DFT results

| formula | system | functional | remark | enthalpy at 298 K with respect to the infinitely separated reactants [kJ mol⁻¹] |
|---|---|---|---|---|
| reactant complex of the gas-phase reaction MoCp2 + Si(OH)(NH2)3 → MoH(OSi(NH2)3)Cp2 | triplet; second reactant: a molecular model of a silanol on nitride; surface modeled: silicon nitride | r²SCAN-D4//ωB97X-D3(BJ) | not checked against measurements | -31.2 |
| the reactant complex of the gas-phase ligand exchange GeH3Cl + AlH3 → GeH4 + AlH2Cl | singlet | PW6B95-D3(BJ)//ωB97X-D3(BJ) | not checked against measurements | -43.8 |
| reactant complex of the gas-phase oxidative addition NbCp(CO)3 + HI → NbHCpI(CO)3 | singlet spin state | ωB97M-V//ωB97X-D3(BJ) | not checked against measurements | -70.8 |
| product complex of the gas-phase protolysis Rh(EtCp)(CO)2 + HBr → RhBr(CO)2 + EtCpH | singlet; EtCpH: 1-ethylcyclopentadiene | PBE0-D3(BJ)//ωB97X-D3(BJ) | not checked against measurements | -45.1 |
| entrance-channel complex of the protolysis SnCl4(g) + (CH3)2NNH2(g) → Sn(CH3N(CH3)NH)Cl3(g) + HCl(g) | singlet spin state | r²SCAN-D4//ωB97X-D3(BJ) | not checked against measurements | -83.6 |
| an intermediate of the gas-phase ligand exchange MoCp2Cl2 + AlCl3 → MoCpCl3 + AlCpCl2 | singlet, with both the old and the new bonds | r²SCAN-D4//ωB97X-D3(BJ) | not checked against measurements; spin-contaminated | 22.8 |
| reactant complex of the gas-phase abstraction Al(CH3CH(CH3)O)(CH3)2 + Cl → Al(CH3CH(CH2)O)(CH3)2 + HCl | doublet state | r²SCAN-D4//ωB97X-D3(BJ) | not checked against measurements | -217.8 |
| the reactant complex of the gas-phase oxidative addition Rh(hfac)(CO) + CH3CH2I → Rh(C2H5)(hfac)I(CO) | singlet; hfac: hexafluoroacetylacetonate | PW6B95-D3(BJ)//ωB97X-D3(BJ) | not checked against measurements | -131.3 |
| intermediate minimum on the potential energy surface for the gas-phase ligand exchange WOF4 + Ga(CH3)3 → WO(CH3)F3 + Ga(CH3)2F | 2S+1 = 1, bonds present: old and new, off-path structure | PW6B95-D3(BJ)//ωB97X-D3(BJ) | not checked against measurements | -34.6 |
| product complex of the gas-phase protolysis Sc(Me-amd)Cp2 + CH3OH → Sc(CH3O)Cp2 + HMe-amd | singlet; HMe-amd: N,N'-dimethylacetamidine, Me-amd: N,N'-dimethylacetamidinate | ωB97M-V//ωB97X-D3(BJ) | not checked against measurements | -84.3 |
| intermediate of the gas-phase ligand exchange Ni(dmap)2 + AlH3 → NiH(dmap) + AlH2(dmap) | singlet, with both the old and the new bonds, off the path; dmap: 1-dimethylamino-2-propoxide | r²SCAN-D4//ωB97X-D3(BJ) | not checked against measurements; spin-contaminated | -174.8 |
| pre-reactive complex for gas-phase ligand exchange between Ta(C2H5)F4 and Zn(C2H5)2 to form Ta(C2H5)2F3 and Zn(C2H5)F | singlet spin state | r²SCAN-D4//ωB97X-D3(BJ) | not checked against measurements | -29.9 |
| pre-reaction complex of the gas-phase oxidative addition Rh(Me-amd)(CO)2 + CH3OH → RhH(Me-amd)(CH3O)(CO)2 | singlet; Me-amd: N,N'-dimethylacetamidinate | PW6B95-D3(BJ)//ωB97X-D3(BJ) | not checked against measurements | -21.7 |
| reactant complex of the gas-phase abstraction Ir(EtCp)(CO)2 + CH3 → Ir(cyclo[C(CHCH3)CHCHCHCH])(CO)2 + CH4 | doublet state | PBE0-D3(BJ)//ωB97X-D3(BJ) | not checked against measurements | -5.5 |
| reactant complex of the gas-phase ligand exchange Co(acac)2 + SiH2I2 → Co(acac)I + SiH2IOC(CH3)(CHC(CH3)(O)) | quartet; acac: acetylacetonate | PBE0-D3(BJ)//ωB97X-D3(BJ) | not checked against measurements | -26.4 |
| the reactant complex of the gas-phase protolysis WO2Cl2 + CH3CH2OH → WO2(CH3CH2O)Cl + HCl | singlet | PW6B95-D3(BJ)//ωB97X-D3(BJ) | not checked against measurements | -52.3 |